{"formula": "Y4InSi3", "sg": "Pmm2", "xc": "DFT (r2SCAN)", "mean Y Bader volume [Å3]": 17.3, "mean In Bader volume [Å3]": 31.3, "mean Si Bader volume [Å3]": 28.7}
{"formula": "Sc5Si2Te2", "sg": "Cmce", "xc": "DFT (r2SCAN)", "mean Sc Bader volume [Å3]": 12.3, "mean Si Bader volume [Å3]": 28.4, "mean Te Bader volume [Å3]": 37.2}